According to r2SCAN+rVV10, the reaction NiCp2 → NiC10H10* (in which the surface's Si-Si bond parts; NiCp2 = bis(cyclopentadienyl)nickel) on Si(100)-(2×1), with one H on each dimer atom (1.18 nm² cell) (remark: this method missed its lab check on barriers; a spin crossing wasn't calculated; its electronic state is in doubt) has an activation energy E_a referenced to the adsorbed state of 1.75 eV and an E_TS relative to the separated reactants of 1.26 eV.

According to HSE06-D3(BJ)//r2SCAN+rVV10, the reaction GeCl4 → GeCl3* + Cl* on amorphous HfO2 with 6.7 OH per nm² (1.19 nm² cell) (remark: not checked against measurements; one patch of a glass that a learned potential made) has a reaction energy from the separated reactants to the adsorbed products of -1.62 eV.

At the transition-state theory on r2SCAN+rVV10 level, the reaction [CH3O3S]* + Ru(EtCp)2 → EtCp* + [CH3O3S]Ru(EtCp)* (Ru(EtCp)2 = bis(ethylcyclopentadienyl)ruthenium) at a full inhibitor layer of methanesulfonic acid (bound by MeSO3H → CH3SO3* + ½ H2; 5.6 per nm²), less one molecule per cell, on pristine (100) surface of TiN (1.78 nm² slab cell, gas phase at 10 Pa) (remark: not checked against measurements; a lower path may exist; from a constrained structure, not a true saddle; with estimated vibrations) shows an Arrhenius E_a of the reaction from the adsorbed state at 250 °C of 7.14 eV, a log10 of the prefactor of the reaction from the adsorbed state in s⁻¹ at 250 °C of 13.5, a decadic logarithm of the rate coefficient in s⁻¹ for reaction out of the adsorbed state at 250 °C of -55.3 and a log10 of the reaction probability at 250 °C of -66.2.

According to r2SCAN+rVV10, the reaction Hacac → C5H8O2* (in which its C bonds to the surface's N; Hacac = acetylacetone (enol)) on bare cubic TaN(100), distorted (1.54 nm² cell) (remark: this method missed its lab check on barriers; a structure isn't fully relaxed; the ideal slab's distortion is peculiar to this cell) has an activation energy E_a referenced to the adsorbed state of 1.88 eV and an E_TS relative to the separated reactants of -1.60 eV.

According to transition-state theory on optB88-vdW//r2SCAN+rVV10, tetrakis(dimethylamido)hafnium adsorbed on a full inhibitor layer of 1-hexene (bound by BuCHCH2 → C6H11* + ½ H2; 3.4 per nm²), less one molecule per cell, on bare W(110) (1.48 nm² cell, gas at 10 Pa) (remark: not checked against measurements; with estimated vibrations) has a log10 θ_mol,eq (fractional, non-reactive) at 250 °C of -5.0.

According to transition-state theory on r2SCAN+rVV10, the reaction N-H* + HfCl4 → N-HfCl3* + HCl at a full inhibitor layer of phenol (bound by phenol → C6H5O* + H*; 1.7 per nm²) on a-Si₃N₄ slab terminated by NH₂ (4.3 nm⁻²) and NH (4.3 nm⁻²) (1.16 nm² slab cell, gas phase at 10 Pa) (remark: not checked against measurements; its edge-sharing tetrahedra may be unusually reactive; one patch of a glass that a learned potential made; the slab has a lower form; with estimated vibrations) has an Arrhenius E_a of the reaction from the adsorbed state at 250 °C of 0.64 eV, a log10 of the prefactor of the reaction from the adsorbed state in s⁻¹ at 250 °C of 13.1, a decadic logarithm of the rate coefficient in s⁻¹ for reaction out of the adsorbed state at 250 °C of 7.0, a lg(k_rev/s⁻¹), T = 250 °C of 5.7, an E_a for desorption of the gaseous product (Arrhenius, 250 °C) of 1.03 eV and a log10(A_des / s⁻¹) for the gaseous product at 250 °C of 15.8.

At the transition-state theory on rev-vdW-DF2//r2SCAN+rVV10 level, the reaction Hf(MeCp)2Me2 → Hf(MeCp)2Me* + Me* (Hf(MeCp)2Me2 = dimethylbis(methylcyclopentadienyl)hafnium) on amorphous MoO₃ with 4.1 OH/nm² (model of the native oxide on Mo) (1.46 nm² slab cell, gas phase at 10 Pa) (remark: this method missed its lab check on sticking probabilities; an upper limit; from a constrained structure, not a true saddle; one patch of a glass that a learned potential made; the product can fall back, so it assumes a further step that takes 1 s; with estimated vibrations) shows a log10 of the net rate per site in s⁻¹ at 150 °C, for this reaction in the absence of competing ones of -3.5, a log10 of the net rate per site in s⁻¹ at 250 °C, for this reaction in the absence of competing ones of -3.2, a log10 of the net rate per site in s⁻¹ at 350 °C, for this reaction in the absence of competing ones of -3.1 and a log10 of the net rate per site in s⁻¹ at 450 °C, for this reaction in the absence of competing ones of -4.3.

According to r2SCAN+rVV10, the reaction Ru(dmbd)(CO)3 → Ru(dmbd)(CO)2* + CO (Ru(dmbd)(CO)3 = tricarbonyl(2,3-dimethylbutadiene)ruthenium) on amorphous InGaZnO4 with 6.9 OH per nm² (1.16 nm² cell) (remark: one patch of a glass that a learned potential made; the slab has a lower form) has a length of the Ru-O bond created by the reaction, measured in the product of 2.26 Å.

At the r2SCAN+rVV10 level, tetrakis(ethylmethylamido)hafnium adsorbed on F-terminated amorphous SiO₂ (4.1 F nm⁻²) (simulation cell cross-section 1.45 nm²) (remark: not checked against measurements; one patch of a glass that a learned potential made; the slab has a lower form) shows an energy change on adsorption of the intact molecule (negative if bound) of -1.26 eV.

At the transition-state theory on rev-vdW-DF2//r2SCAN+rVV10 level, the reaction MoO2Cl2 → MoO2Cl* + Cl* at a full inhibitor layer of hexanethiol (bound by HexSH → C6H13S* + ½ H2; 5.9 per nm²), less one molecule per cell, on clean (110) facet of Mo (1.54 nm² slab cell, gas phase at 10 Pa) (remark: not checked against measurements; from a constrained structure, not a true saddle; the adsorbed precursor is ionized, so this holds only at about one per cell; the inhibitors move aside, over an unknown barrier; the rate leaves out the wait in a deeper state, so may be far too fast; the reference layer relaxed to a lower form; the top may be a constrained point on the way into the layer; with estimated vibrations) shows a decadic logarithm of the rate coefficient in s⁻¹ for reaction out of the adsorbed state at 400 °C of 6.4.

At the transition-state theory on optB88-vdW//r2SCAN+rVV10 level, the reaction [C3H5O]* + HfCl4 → Cl* + [C3H5O]HfCl3* at a full inhibitor layer of acetone (bound by acetone → C3H5O* + ½ H2; 4.4 per nm²) on bare Ru(0001) (1.57 nm² cell, gas at 10 Pa) (remark: not checked against measurements; from a constrained structure, not a true saddle; the top may be a constrained point on the way into the layer; with estimated vibrations) shows a decadic logarithm of the rate coefficient in s⁻¹ for reaction out of the adsorbed state at 250 °C of 8.7.

According to transition-state theory on optB88-vdW//r2SCAN+rVV10, bis(diethylamino)silane adsorbed on a full inhibitor layer of aniline (bound by aniline → C6H6N* + ½ H2; 5.4 per nm²), less one molecule per cell, on clean (111) facet of Cu (1.48 nm² slab cell, gas phase at 10 Pa) (remark: not checked against measurements; with estimated vibrations) has a log10 θ_mol,eq (fractional, non-reactive) at 250 °C of -8.1.

According to ωB97M-V//r2SCAN+rVV10, the reaction Si-H* + PH2(tBu) → Si-PH(tBu)* + H2 (PH2(tBu) = (tert-butyl)phosphine) on Si0.5Ge0.5(100)-(2×1), with one H on each dimer atom (1.22 nm² cell) (remark: not checked against measurements; one random arrangement of the alloy; the gaseous product is hardly bound there) has a reaction energy from the separated reactants to the adsorbed products of -0.10 eV.

According to rev-vdW-DF2//r2SCAN+rVV10, the reaction HfCl4 → HfCl3* + Cl* on bare β-Mo2N(001) (1.44 nm² cell) (remark: not checked against measurements; its electronic state is in doubt; r2SCAN+rVV10's magnetism here may be an artefact; the product is barely a minimum; the slab has a lower form) has a reaction energy from the separated reactants to the adsorbed products of -2.67 eV.

According to transition-state theory on rev-vdW-DF2//r2SCAN+rVV10, MoO2Cl2 adsorbed on a full inhibitor layer of (dimethylamino)trimethylsilane (bound by SiMe3(NMe2) → SiC5H14N* + ½ H2; 1.9 per nm²), less one molecule per cell, on clean (111) facet of Ir (simulation cell cross-section 1.59 nm²) (remark: not checked against measurements; with estimated vibrations) has an Arrhenius activation energy for molecular desorption (400 °C) of 1.97 eV, a log10(k_des/s⁻¹) for molecular desorption at 250 °C of -1.0, a log10(k_des/s⁻¹) for molecular desorption at 400 °C of 3.2 and a log10(k_des/s⁻¹) for molecular desorption at 550 °C of 5.9.

At the transition-state theory on ωB97M-V//r2SCAN+rVV10 level, the reaction Ru(C6H6)(chd) → Ru(C6H6)* + chd (Ru(C6H6)(chd) = (benzene)(1,3-cyclohexadiene)ruthenium) on hydroxylated monoclinic ZrO2(-111), with 4.5 bridging OH per nm² (1.33 nm² cell, gas at 10 Pa) (remark: r2SCAN+rVV10 missed its lab check on sticking probabilities; a lower path may exist) shows a log10 of the net rate per site in s⁻¹ at 150 °C, for this reaction in the absence of competing ones of -14.7, a log10 of the net rate per site in s⁻¹ at 250 °C, for this reaction in the absence of competing ones of -12.2, a log10 of the net rate per site in s⁻¹ at 350 °C, for this reaction in the absence of competing ones of -10.4 and a log10 of the net rate per site in s⁻¹ at 450 °C, for this reaction in the absence of competing ones of -9.1.